Calculated properties

hybrid DFT (HSE06) gives Gd on La's site in La6WO12 [R-3] (remark: further charges may be stable; 4f levels left out) a transition level above valence band (+2/0) of 0.93 eV and a transition level below conduction band (+2/0) of 3.64 eV.

DFT (r2SCAN) predicts that the BaIn2(P2O7)2 (0 1 0) surface [#15] (half a plane of O termination above half a plane of Ba, 2 P, half a plane of O and 2 O) has a filled surface states above valence top of 0.66 eV, an empty surface states below conduction bottom of 0.79 eV and a tensile surface stress averaged over directions of 1.0 N/m.

r2SCAN+U gives the α-Fe2O3 (0001) surface [#167] (Fe termination above 3 O) an outer atoms move out from slab middle (Fe) of -0.57 Å.

DFT (r2SCAN) gives the Ba4Bi3O10 (1 0 5) surface [#139] (half a plane of Ba2O termination above O) a tensile surface stress averaged over directions of 1.0 N/m.